## Ni₂Mo, film, in (001) orientation,, t ≈ 11 Å, outermost Ni atoms replaced with Co
DFT-PBEsol results
WF: 4.33 eV

## CoFe₄ (101̄0) surface [P3̄m1, No. 164], 8.4 Å slab
DFT-PBEsol results
remark: doubtful
WF: 4.85 eV

## PtSnTiS₆ [R3, No. 146], ultrathin sheet, 4 ML
r2SCAN+D3(BJ) results
mean distance to the closest neighbouring atom: 2.410 Å
out-of-plane distance between the outermost atoms: 20.09 Å
average interlayer distance d: 5.772 Å

## Ni₃RhSi₂ (010) surface [Pmc2₁, No. 26], 13.8 Å slab
DFT (r2SCAN) results
surface energy γ: 2.26 J/m²